Simulation summary

formula & system & method & remark & log10 A (s⁻¹), reaction from the adsorbed state, 250 °C & log10[k(250 °C)/s⁻¹] for the adsorbed precursor state reacting \\
\hline
bare (110) face of tungsten & reaction AlMe2(OiPr) → AlMe(OiPr)* + Me* (AlMe2(OiPr) = isopropoxodimethylaluminium) at a full inhibitor layer of acetylacetone (enol) (bound by Hacac → C5H7O2* + ½ H2; 2.7 per nm²), at a gas pressure of 10 Pa, in a 1.48 nm² simulation cell & transition-state theory on r2SCAN+rVV10 & not checked against measurements; from a constrained structure, not a true saddle; with estimated vibrations & 10.7 & 2.7 \\